DFT results

formula & symmetry & functional & mean atomic volume [Å3/atom] \\
\hline
AlRuO₄ & P2₁/c, #14 & r2SCAN & 9.8 \\